Computed values

## clean Ti(0001), F atom (bonded to 3 Ti of the surface; one of 2 alike) of reacted hexafluoroacetylacetone (enol) (split into C5HF4O2 (on Ti), 2 × F (on Ti) and H (on Ti)), coverage 0.84 × 10¹⁴ cm⁻²
PBEsol ΔSCF on r2SCAN+rVV10 geometries results
remark: its lab check passed, but had no case like this; other products may be lower
core-level F 1s binding energy (from the Fermi level, calibrated to one measured line): 685.85 eV

## HfO2(001) (monoclinic, aminated, 3.8 bridging NH2 + 3.8 bridging OH per nm²), F atom (bonded to B, and to Hf of the surface) of intact adsorbed BF3, coverage 0.95 × 10¹⁴ cm⁻²
HSE06 ΔSCF on r2SCAN+rVV10 geometries results
remark: its lab check passed, but had no case like this; the surface is metastable, as it has a lower form
core-level F 1s binding energy (from the vacuum level of the adsorbate-free surface, calibrated to one measured line): 690.39 eV

## Si4O5N2/Si(001) interface, added F atom (bonded to 1 Si at 1.66 Å; 0.6 Å into the Si from the interface) at a regular Si-Si bond with added F (charge +1; 0.9 Å into the Si from the interface) in a stack
r2SCAN ΔSCF on HSE06 geometries results
remark: atoms' shifts narrowly missed their lab check; one small model of the interface
core-level F 1s binding energy (from the valence band maximum of Si, calibrated to one measured line): 686.61 eV

## bare (0001) face of beta-Si3N4, F atom (in F3W; bonded to W; one of 2 alike) of the adsorbed product of the step WF5* → WF4* + F* (earlier: WF6 dissociates at its bond to F), coverage 0.67 × 10¹⁴ cm⁻²
HSE06 ΔSCF on r2SCAN+rVV10 geometries results
remark: its lab check passed, but had no case like this; the surface is metastable, as it has a lower form; the product may have lower forms; less sure, as electrons probably drifted into a level that the hole pulls down
core-level F 1s binding energy (from the vacuum level of the adsorbate-free surface, calibrated to one measured line): 689.75 eV